formula	symmetry	method	separation of the two highest valence bands in the VBM spin channel [eV]
Pb$_{2}$Cu$_{3}$B$_{4}$O$_{11}$	P2/c, no. 13	r2SCAN meta-GGA	0.00